First-principles data

Compound; System; Method; Remark; DOS(E_F) of cation plane 7 [per eV per cation]; DOS(E_F) of cation plane 8 [per eV per cation]
ferroelectric o-phase (Pca21) ZrO2 (001) layer between two grounded Ti-terminated TiN (111) contacts; 8 cation planes thick, rock-salt TiN strained to fit the film, abrupt single-domain model, polarization counted from cubic fluorite, with 1/2 F added for each outermost cation at its top interface, polarized toward the top interface, planes counted from the interface that the polarization points away from; r2SCAN+rVV10; not checked against measurements; 0.028; 0.18
shorted capacitor of wurtzite Al0.67Sc0.33N (0001) on Mo(110) and under Ru(0001); 8 cation planes thick, ordered alloy with zigzag chains of the rarer cation, bcc Mo and hcp Ru strained to fit the film, abrupt single-domain model, polarized away from the top interface, planes counted from the interface that the polarization points away from; r2SCAN+rVV10; not checked against measurements; 0.011; 0.052